First-principles data

Task: estimate the GGA-PBE result for rhombohedral LiPtF6 (space group R-3) (uniaxial strain ∥ [0001]: -1%).
Answer: D(E) averaged from about 0.2 eV below to about 0.2 eV above E_F 1.006 states/eV per atom, strain energy E_s 0.164 meV per atom and σ (uniaxial, tension positive) -0.372 GPa

Task: estimate the vdW-DF-C09 result for cubic AgSn (space group Pm-3m).
Answer: D(E) averaged from about 0.2 eV below to about 0.2 eV above E_F 0.348 states/eV per atom, mean Fermi velocity ⟨v_F⟩ 12.24 10⁵ m/s, elastic stiffness constant C11 75.97 GPa and elastic stiffness constant C12 81.46 GPa

Q: What does LDA give for tetragonal cuprous aluminate (CuAlO2) (space group P4/mmm)?
A: The D(E) averaged from about 0.2 eV below to about 0.2 eV above E_F is 0.248 states/eV per atom and the mean Fermi velocity ⟨v_F⟩ is 1.806 10⁵ m/s.

Task: estimate the GGA-PBEsol result for B20 NiSi (space group P213) (+1% uniaxial strain along [001]).
Answer: D(E) averaged from about 0.2 eV below to about 0.2 eV above E_F 0.332 states/eV per atom, strain energy E_s 0.333 meV per atom and σ (uniaxial, tension positive) 0.981 GPa

Q: What does GGA-PBE give for La4Se3 (space group R-3m)?
A: The D(E) averaged from about 0.2 eV below to about 0.2 eV above E_F is 0.936 states/eV per atom.

Q: What does LDA give for β-tin silicon?
A: The D(E) averaged from about 0.2 eV below to about 0.2 eV above E_F is 0.350 states/eV per atom and the mean Fermi velocity ⟨v_F⟩ is 12.82 10⁵ m/s.

Q: What does GGA-PBE give for monoclinic PtNiGe2 (space group P21/m) (+1% equibiaxial strain in (001))?
A: The D(E) averaged from about 0.2 eV below to about 0.2 eV above E_F is 0.372 states/eV per atom, the strain energy E_s is 1.821 meV per atom and the mean biaxial stress (tension positive) is 1.980 GPa.

Experimentally, Co (phase not stated) has an ordered moment of 1.71 μB (for Co, spin moment, 3d plus 4s, neutron diffraction).
Task: estimate the WC result for cubic cobalt (Co) (space group Fd-3m).
Answer: D(E) averaged from about 0.2 eV below to about 0.2 eV above E_F 1.158 states/eV per atom, spin polarisation in the vicinity of the Fermi level -75.86 % and maximum local spin moment 1.852 μ_B